Computed values

Hf2PdNi3Al2 (P3m1), (11-20) surface, 8.2 Å film by HSE06 hybrid DFT -> workfunction 4.38 eV
N1 Ti1 Zr1 (Pmmn) by PET-OMAD-S (machine-learned potential) -> formation enthalpy -1.39 eV per atom